| Formula | Space group | Case | Method | ¹⁷O nuclear quadrupole coupling e²Qq/h [MHz] | Atomic spin population (Voronoi partitioning) [electrons] |
|---|---|---|---|---|---|
| alpha-alumina | R3̄c, no. 167 | Sc on the Al site, charge +1, spin 1/2, about C1 symmetry, nucleus: O with 4 Al at 1.89 to 2.07 Å, 2.39 Å from the atom with the most spin | r2SCAN on HSE06 geometries | -2.73 | 0.262 |